First-principles data

amorphous SiO$_2$ with 4.1 OH/nm², inhibitor layer of dichlorodimethylsilane (bound by SiMe2Cl2 + H* → SiC2H6Cl* + HCl), 1.45 nm² cell by ωB97M-V//r2SCAN+rVV10 (remark: r2SCAN+rVV10 missed its lab check on layers' densities and losses; one patch of a glass that a learned potential made; the slab has a lower form; this layer may not form) -> saturation coverage (until sites run out or further molecules gain over 0.7 eV less than the first) 3.4 molecules per nm²
amorphous HfO$_2$ with 6.7 OH/nm², inhibitor layer of tris(dimethylamino)(methyl)silane (bound by SiMe(NMe2)3 + H* → SiC5H15N2* + C2H7N), 1.19 nm² cell by ωB97M-V//r2SCAN+rVV10 (remark: r2SCAN+rVV10 missed its lab check on layers' densities and losses; one patch of a glass that a learned potential made; this layer may not form) -> saturation coverage (until sites run out or further molecules gain over 0.5 eV less than the first) 1.7 molecules per nm²
bare (0001) face of ruthenium, inhibitor layer of thiophene (bound by thiophene → C4H4S*), 1.57 nm² cell by optB88-vdW//r2SCAN+rVV10 (remark: r2SCAN+rVV10 missed its lab check on layers' densities and losses; a denser layer of further products may form) -> saturation coverage (until sites run out or further molecules gain over 2.2 eV less than the first) 2.5 molecules per nm²
bare (111) face of copper, inhibitor layer of 1,2-ethanedithiol (bound by ethanedithiol → C2H5S2* + ½ H2), 1.48 nm² cell by r2SCAN+rVV10 (remark: this method missed its lab check on layers' densities and losses) -> saturation coverage (until sites run out or further molecules gain over 1.2 eV less than the first) 6.1 molecules per nm²
amorphous Al$_2$O$_3$ with 7.2 OH/nm², inhibitor layer of phenol (bound by phenol + OH* → C6H5O* + H2O), 1.11 nm² cell by ωB97M-V//r2SCAN+rVV10 (remark: r2SCAN+rVV10 missed its lab check on layers' densities and losses; one patch of a glass that a learned potential made; the slab has a lower form) -> saturation coverage (until sites run out or further molecules gain over 0.7 eV less than the first) 3.6 molecules per nm²
bare W(110), inhibitor layer of thiophene (bound by thiophene → C4H4S*), 1.48 nm² cell by rev-vdW-DF2//r2SCAN+rVV10 (remark: r2SCAN+rVV10 missed its lab check on layers' densities and losses) -> saturation coverage (until sites run out or further molecules gain over 2.0 eV less than the first) 2.7 molecules per nm²